Computed values

We ran r²SCAN with HSE06 band edges on Li at the Ca position in CaBa$_2$C$_6$O$_6$N$_6$ in R$\bar{3}$ (remark: further charges may be stable) and found that its unpaired electron number in the q = 0 state is 1 and its unpaired electron number in the q = -1 state is 0.00. We ran r²SCAN with HSE06 band edges on F at the O position in Ta$_2$SnO$_6$ in C2/c (at (0.07, 0.08, 0.59), Wyckoff 8f) (remark: further charges may be stable) and found that its unpaired electron number in the q = +1 state is 0.00 and its unpaired electron number in the q = 0 state is 1. We ran r²SCAN+rVV10 with HSE06 band edges on Ga at the W position in 2H-tungsten(IV) selenide in P6$_3$/mmc (remark: further charges may be stable) and found that its unpaired electron number in the q = 0 state is 1. When the Li self-interstitial in TlLi$_5$O$_4$ in P4$_2$/nmc is calculated with r²SCAN with HSE06 band edges (remark: further charges may be stable), the unpaired electron number in the q = +1 state is 0.00 and the unpaired electron number in the q = 0 state is 1. We ran r²SCAN with HSE06 band edges on interstitial Te in BaGeTeO6 in P312 and found that its unpaired electron number in the q = +4 state is 0.00, its unpaired electron number in the q = +3 state is 1, its unpaired electron number in the q = +2 state is 0.00, its unpaired electron number in the q = +1 state is 1 and its unpaired electron number in the q = 0 state is 0.00. When the Be self-interstitial in wurtzite beryllium selenide is calculated with r²SCAN with HSE06 band edges, the unpaired electron number in the q = +2 state is 0.00, the unpaired electron number in the q = +1 state is 1, the unpaired electron number in the q = 0 state is 0.00, the unpaired electron number in the q = -1 state is 1 and the unpaired electron number in the q = -2 state is 0.00. When Mg at the La position in La$_4$N$_2$Se$_3$ in C2/c (at (0.16, 0.42, 0.57), Wyckoff 8f) is calculated with r²SCAN+rVV10 with HSE06 band edges, the unpaired electron number in the q = +3 state is 0.00, the unpaired electron number in the q = +2 state is 1, the unpaired electron number in the q = +1 state is 0.00 and the unpaired electron number in the q = -1 state is 0.00. We ran r²SCAN+rVV10 with HSE06 band edges on a Sn-site vacancy in SnAg$_2$Se$_2$S in Cmc2$_1$ and found that its unpaired electron number in the q = -1 state is 1. We ran r²SCAN with HSE06 band edges on a P-site vacancy in CdBeSi$_2$P$_4$ in I$\bar{4}$ and found that its unpaired electron number in the q = +1 state is 0.00, its unpaired electron number in the q = 0 state is 1 and its unpaired electron number in the q = -1 state is 0.00. When P on Si's site in stannite Cu2ZnSiTe4 in I-42m is calculated with r²SCAN+rVV10 with HSE06 band edges, the unpaired electron number in the q = +1 state is 0.00, the unpaired electron number in the q = 0 state is 1 and the unpaired electron number in the q = -1 state is 0.00. When O at the F position in cubic barium difluoride is calculated with r²SCAN with HSE06 band edges, the unpaired electron number in the q = +3 state is 0.00, the unpaired electron number in the q = +2 state is 1, the unpaired electron number in the q = 0 state is 1 and the unpaired electron number in the q = -1 state is 0.00. We ran r²SCAN with HSE06 band edges on a B-site vacancy in Ba$_2$BN$_2$F in Pnma and found that its unpaired electron number in the q = +3 state is 0.00, its unpaired electron number in the q = +2 state is 1, its unpaired electron number in the q = +1 state is 2, its unpaired electron number in the q = 0 state is 1, its unpaired electron number in the q = -1 state is 0.00 and its unpaired electron number in the q = -2 state is 1.